the symmetric Σ17 (410) [001] tilt grain boundary in face-centered cubic aluminum was studied in GGA-PBEsol (remark: not checked against measurements), where its work of separation per unit area equals 1.80 J/m².

Within r²SCAN, fcc-Ir(001)/N/fcc-Ir(001) with an interfacial N areal density of 6.8 nm⁻² (sequence from the lowest layer up, close-packed atomic rows parallel to each other) (remark: this method missed its lab check; an idealized interface) is found to have a work of separation along the weakest cleavage plane of 3.69 J/m².

the fluorite NiSi2(111)/NiSi2(111) interface (Si termination on both sides) with 8 × 10¹⁴ N atoms/cm² (bottom-up stacking order, aligned close-packed rows, the two electrodes twinned with respect to each other) was studied in r²SCAN (remark: this method missed its lab check; an idealized interface; the parted faces rebuild; a lower structure may exist), where its work of separation along the weakest cleavage plane equals 2.03 J/m².

the Σ21 (4-21)[11-2] symmetric tilt grain boundary in bcc Nb was studied in r²SCAN (remark: not checked against measurements), where its work of separation per unit area equals 3.73 J/m².

Σ5 (310)[001] symmetric tilt grain boundary in fcc Cu was studied in RPBE (remark: not checked against measurements), where its work of separation per unit area equals 1.96 J/m².

Within HSE, the Σ25 (534)[11-2] symmetric tilt grain boundary in diamond-cubic Si (remark: not checked against measurements) is found to have a work of separation per unit area of 2.50 J/m².

Within RPBE, the Σ11 (332)[1-10] symmetric tilt grain boundary in CsCl-type RhAl (remark: not checked against measurements) is found to have a work of separation per unit area of 2.64 J/m².

Within r²SCAN, the Σ57 (445)[1-10] symmetric tilt grain boundary in bcc W (remark: not checked against measurements) is found to have a work of separation per unit area of 5.05 J/m².

the Σ43 (335)[1-10] symmetric tilt grain boundary in rock-salt TaC was studied in GGA-PBEsol (remark: not checked against measurements), where its work of separation per unit area equals 5.40 J/m².

Within RPBE, the C40 NbSi2(0001)/O/C40 NbSi2(0001) junction with 3.3 O atoms/nm² (sequence from the lowest layer up, close-packed atomic rows parallel to each other) (remark: the same calculation in r2SCAN missed its lab check; an idealized interface; the parted faces rebuild; a lower structure may exist) is found to have a work of separation along the weakest cleavage plane of 2.45 J/m².

the (10-14)[1-210] symmetric tilt grain boundary in hcp Ru was studied in r²SCAN (remark: not checked against measurements), where its work of separation per unit area equals 4.66 J/m².

Within GGA-PBEsol, the Σ = 3 asymmetrical [1-10] tilt boundary (774)/(558) in b.c.c. tantalum (remark: not checked against measurements; may depend on the cell's size) is found to have a work of separation per unit area of 4.62 J/m².